| Crystal | Symmetry | System | Method | Result |
|---|---|---|---|---|
| Fe₃GaC₂ | P6₃/mmc | - | r2SCAN | average volume per atom 9.9 Å^3/atom |
| COTe | R3m | pressurized to 2 GPa | HSE06+D3 | average volume per atom 23.6 Å^3/atom |
| Ti₃Co₃Ge₂Si | P-62m | ε = -3% along [11-20], all other strain components zero | PET-OMat-S (machine-learned potential) | energy relative to the unstrained structure 10.91 meV per atom; applied uniaxial stress (σ > 0 for tension) -8.983 GPa |
| vacancy-ordered double perovskite Cs₂PtI₆ | - | - | PBEsol | conduction-band effective mass 0.32 m₀ |
| Ba₂CoZnO₂S₂ | P3m1 | in the unit cell of Sr₂CoZnO₂S₂ | HSE06 | net magnetization 0.38 μB/atom |
| L10 TiAl | - | - | PBEsol | average volume per atom 15.8 Å^3/atom |
| SrGeF | R-3m | - | PBEsol+D3 | E_f -2.38 eV atom⁻¹ |
| FeIr6Al | P4/mmm | spins 120° spiral | LDA | DOS within ~0.4 eV of EF 0.920 states/eV per atom; largest on-site spin moment 1.916 Bohr magnetons |
| LaPtInO6 | P312 | - | optB88-vdW | average volume per atom 14.7 Å^3/atom |
| Pb₂Nb₂O₇ | C2/m | - | HSE06 | calculated band gap Eg 3.71 eV |
| In3GaP4 | Amm2 | - | r2SCAN | unit-cell parameter a 4.094 angstrom; lattice constant b 8.193 angstrom; c lattice constant 11.60 angstrom; crystallographic density Dx 4.594 g/cm^3; ⟨dNN⟩ 2.461 angstrom; minimum first-shell distance around P 2.397 angstrom |
| Hg₂Mg₂S₃Te | Cm | - | r2SCAN | median optical excitation energy 4.950 eV |